Computed values

r2SCAN run on (011) As2 Cd1 Mg2 surface (Pmma, orthorhombic) finished: surface energy σ = 0.49 J/m^2